Computed values

Crystal	Space group	Case	Functional	Remark	Result
Ca2MgS3	P-3m1	(10-10)-oriented surface, 10.1 Å film	r²SCAN	-	ionization energy 5.29 eV
ScSnTe	P4/nmm	(001)-oriented surface, 8.8 Å film	HSE	doubtful: it includes the strain energy of another functional's geometry	surface energy γ 0.42 J/m^2
La2Ni3AlGe4	P-4m2	-	DFT-LDA	doubtful: it includes the strain energy of another functional's geometry	formation energy from the elements -0.74 eV per atom
NbIr	P4/mmm	Be(Ir), 1 in 16	GGA-PBEsol	-	energy of substitution 1.22 eV